{"formula": "P_Al at the Σ3 (111)[1-10] STGB in CsCl-type RuAl", "case": "one solute atom per 0.62 nm²", "xc": "DFT-PBEsol", "remark": "not checked against measurements", "segregation energy from a substitutional site in bulk RuAl (negative if bound) (most stable site) [eV]": -0.08}